Simulation summary

1. product complex of the gas-phase oxygen transfer MoCl4 + N2O → MoOCl4 + N2, triplet electronic state: PBE0-D3(BJ)//ωB97X-D3(BJ) (remark: not checked against measurements) enthalpy at 298 K with respect to the infinitely separated reactants -133.3 kJ mol⁻¹
2. unpassivated clean AlN(10-10) surface, reaction AlCl3(g) → AlCl2* + Cl* (dissociative adsorption; AlCl2 goes to the N atom and Cl to the Al atom) at two bonded surface atoms (bare Al and bare N), slab model with a 1.23 nm² lateral cell: RPBE//r²SCAN+rVV10 (remark: r2SCAN+rVV10 missed its lab check on barriers) Ea (relative to the adsorbed state) 0.09 eV, TS energy vs. separated reactants -2.77 eV, barrier for the reverse reaction 0.27 eV